Computed values

HSE06 gives tellurium replacing germanium at the interface between NiGe(101) and Ge(111) (areal density 1.79 × 10¹⁴ cm⁻²) (remark: a coarse k-mesh; an idealized interface; the same calculation in r2SCAN failed its lab check) an n-type SBH modulation by the interfacial dopant, relative to the undoped contact of -0.07 eV.
r²SCAN gives P in place of Si at the interface of HfSi2(010) on Si(001) (1.69×10¹⁴ per cm²) (remark: an idealized interface; this method failed its lab check) an n-type SBH modulation by the interfacial dopant, relative to the undoped contact of -0.05 eV.
r²SCAN gives boron replacing silicon at the interface between PdSi(001) and Si(111) (areal density 0.65 × 10¹⁴ cm⁻²) (remark: the Fermi level reaches a band edge; an idealized interface; this method failed its lab check) an n-type SBH modulation by the interfacial dopant, relative to the undoped contact of 0.17 eV.
r²SCAN gives Si_Ga substitutional defect at the interface between Au(001) and GaAs(001) (areal density 1.56 × 10¹⁴ cm⁻²) (remark: a lone dopant may differ; an idealized interface; this method failed its lab check on Si and Ge) an n-type SBH modulation by the interfacial dopant, relative to the undoped contact of -0.14 eV.
r²SCAN gives Si→Al substitution at the NiSi(001)/Si(001) junction interface (areal density 1.12 × 10¹⁴ cm⁻²) (remark: an idealized interface; this method failed its lab check) an n-type SBH modulation by the interfacial dopant, relative to the undoped contact of -0.01 eV.
r²SCAN predicts that interstitial O at the NiSi(212)/Si(001) interface (areal density 0.56 × 10¹⁴ cm⁻²) (remark: another sort of site lies lower; an idealized interface; this method failed its lab check) has an n-type SBH modulation by the interfacial dopant, relative to the undoped contact of -0.01 eV.
r²SCAN gives La impurity at the Ni site of the NiSi(001)/Si(001) heterointerface (areal density 0.56 × 10¹⁴ cm⁻²) (remark: another sort of site lies lower; an idealized interface; this method failed its lab check) an n-type SBH modulation by the interfacial dopant, relative to the undoped contact of -0.10 eV.
HSE06 predicts that boron replacing silicon at the interface between NiSi(100) and Si(111) (areal density 1.3 × 10¹⁴ cm⁻²) (remark: a nearly equal site gives another shift; an idealized interface; the same calculation in r2SCAN failed its lab check) has an n-type SBH modulation by the interfacial dopant, relative to the undoped contact of 0.08 eV.
r²SCAN gives Si→P substitution at the Pt2Si(001)/Si(001) junction interface (areal density 1.69 × 10¹⁴ cm⁻²) (remark: the Fermi level reaches a band edge; an idealized interface; this method failed its lab check) an n-type SBH modulation by the interfacial dopant, relative to the undoped contact of -0.19 eV.
r²SCAN gives Si_Ga at the interface of Al(001) with As-terminated GaAs(001) (areal density 1.56 × 10¹⁴ cm⁻²) (remark: the Fermi level reaches a band edge; an idealized interface; this method failed its lab check on Si and Ge) an n-type SBH modulation by the interfacial dopant, relative to the undoped contact of -0.49 eV.
r²SCAN gives Mg_Ga substitutional defect at the interface between Pt(001) and GaAs(001) (areal density 1.56 × 10¹⁴ cm⁻²) (remark: the Fermi level reaches a band edge; an idealized interface; this method failed its lab check on Si and Ge) an n-type SBH modulation by the interfacial dopant, relative to the undoped contact of 0.34 eV.
r²SCAN gives Sb_Si substitutional defect at the Si(110)/C49-TiSi2(021) interface (areal density 1.19 × 10¹⁴ cm⁻²) (remark: an idealized interface; this method failed its lab check) an n-type SBH modulation by the interfacial dopant, relative to the undoped contact of -0.13 eV.
HSE06 predicts that Zn_In at the TiN(001)/InP(001) interface (areal density 1.43 × 10¹⁴ cm⁻²) (remark: a nearly equal site gives another shift; the Fermi level reaches a band edge; a coarse k-mesh; an idealized interface; the same calculation in r2SCAN failed its lab check on Si and Ge) has an n-type SBH modulation by the interfacial dopant, relative to the undoped contact of 0.74 eV.
r²SCAN predicts that Sb in place of Ge at the interface of PtGe2(100) on Ge(001) (1.55×10¹⁴ per cm²) (remark: the Fermi level reaches a band edge; a lone dopant may differ; an idealized interface; this method failed its lab check) has an n-type SBH modulation by the interfacial dopant, relative to the undoped contact of -0.10 eV.
r²SCAN gives F_i at the Ti3SiC2(0001)/4H-SiC(0001) interface (areal density 0.76 × 10¹⁴ cm⁻²) (remark: an idealized interface; this method failed its lab check on Si and Ge) an n-type SBH modulation by the interfacial dopant, relative to the undoped contact of -0.12 eV.
HSE06 predicts that S_As substitutional defect at the interface between Pt(001) and GaAs(001) (areal density 1.56 × 10¹⁴ cm⁻²) (remark: a coarse k-mesh; an idealized interface; the same calculation in r2SCAN failed its lab check on Si and Ge) has an n-type SBH modulation by the interfacial dopant, relative to the undoped contact of -0.22 eV.
r²SCAN predicts that NiSi0.5Ge0.5(10-1)//Si0.5Ge0.5(111) interface, B on Ge/Si site (areal density 0.94 × 10¹⁴ cm⁻²) (remark: the Fermi level reaches a band edge; an idealized interface; this method failed its lab check) has an n-type SBH modulation by the interfacial dopant, relative to the undoped contact of 0.24 eV.
r²SCAN gives Si→Ga substitution at the NiSi2(001)/Si(001) junction interface (areal density 0.84 × 10¹⁴ cm⁻²) (remark: an idealized interface; this method failed its lab check) an n-type SBH modulation by the interfacial dopant, relative to the undoped contact of 0.01 eV.
r²SCAN gives As in place of Si at the interface of NiSi2(111) on Si(111), type A (1.95×10¹⁴ per cm²) (remark: the Fermi level reaches a band edge; an idealized interface; this method failed its lab check) an n-type SBH modulation by the interfacial dopant, relative to the undoped contact of -0.50 eV.
HSE06 predicts that Si→Al substitution at the CoSi2(001)/Si(001) interface (7-fold coordination model) (areal density 1.69 × 10¹⁴ cm⁻²) (remark: another sort of site lies lower; an idealized interface; the same calculation in r2SCAN failed its lab check) has an n-type SBH modulation by the interfacial dopant, relative to the undoped contact of 0.04 eV.
r²SCAN predicts that CoSi2(001)/Si(001) interface with 1/2 ML of Co and S substituted for Si (areal density 1.69 × 10¹⁴ cm⁻²) (remark: another sort of site lies lower; a lone dopant may differ; an idealized interface; this method failed its lab check) has an n-type SBH modulation by the interfacial dopant, relative to the undoped contact of -0.03 eV.
r²SCAN gives Pt in place of Ni at the interface of NiSi(001) on Si(001) (0.56×10¹⁴ per cm²) (remark: an idealized interface; this method failed its lab check) an n-type SBH modulation by the interfacial dopant, relative to the undoped contact of 0.00 eV.
HSE06 predicts that Mo in place of Co at the interface of CoSi2(001) on Si(001), with half a plane of Co (1.69×10¹⁴ per cm²) (remark: another sort of site lies lower; a lone dopant may differ; an idealized interface; the same calculation in r2SCAN failed its lab check) has an n-type SBH modulation by the interfacial dopant, relative to the undoped contact of -0.20 eV.
r²SCAN gives Se_As substitutional defect at the interface between Au(001) and GaAs(001) (areal density 1.56 × 10¹⁴ cm⁻²) (remark: a lone dopant may differ; an idealized interface; this method failed its lab check on Si and Ge) an n-type SBH modulation by the interfacial dopant, relative to the undoped contact of -0.31 eV.
r²SCAN predicts that palladium substitution for tungsten at the WSi2(110)/Si(111) interface (areal density 1.95 × 10¹⁴ cm⁻²) (remark: another sort of site lies lower; an idealized interface; this method failed its lab check) has an n-type SBH modulation by the interfacial dopant, relative to the undoped contact of 0.00 eV.
HSE06 predicts that N in place of Si at the interface of TiSi(111) on Si(001) (1.12×10¹⁴ per cm²) (remark: another sort of site lies lower; a coarse k-mesh; an idealized interface; the same calculation in r2SCAN failed its lab check) has an n-type SBH modulation by the interfacial dopant, relative to the undoped contact of 0.07 eV.
r²SCAN gives PtSi(110)//Si0.5Ge0.5(111) interface, P on Ge/Si site (areal density 0.63 × 10¹⁴ cm⁻²) (remark: the Fermi level reaches a band edge; an idealized interface; this method failed its lab check) an n-type SBH modulation by the interfacial dopant, relative to the undoped contact of 0.00 eV.
r²SCAN gives interfacial S occupying the Si site in the C54-TiSi2(311)/Si(111) contact (areal density 0.43 × 10¹⁴ cm⁻²) (remark: an idealized interface; this method failed its lab check) an n-type SBH modulation by the interfacial dopant, relative to the undoped contact of -0.01 eV.
r²SCAN predicts that O in place of P at the interface of TiN(001) on InP(001) (1.43×10¹⁴ per cm²) (remark: a nearly equal site gives another shift; the Fermi level reaches a band edge; a lone dopant may differ; an idealized interface; this method failed its lab check on Si and Ge) has an n-type SBH modulation by the interfacial dopant, relative to the undoped contact of -0.05 eV.
r²SCAN predicts that phosphorus replacing germanium at the interface between NiGe(010) and Ge(001) (areal density 0.78 × 10¹⁴ cm⁻²) (remark: the Fermi level reaches a band edge; an idealized interface; this method failed its lab check) has an n-type SBH modulation by the interfacial dopant, relative to the undoped contact of -0.01 eV.
r²SCAN gives Si→Ge substitution at the PtSi(001)/Si(001) junction interface (areal density 0.84 × 10¹⁴ cm⁻²) (remark: the Fermi level reaches a band edge; an idealized interface; this method failed its lab check) an n-type SBH modulation by the interfacial dopant, relative to the undoped contact of -0.01 eV.
r²SCAN gives antimony replacing silicon at the interface between TiSi(111) and Si(001) (areal density 0.56 × 10¹⁴ cm⁻²) (remark: an idealized interface; this method failed its lab check) an n-type SBH modulation by the interfacial dopant, relative to the undoped contact of -0.06 eV.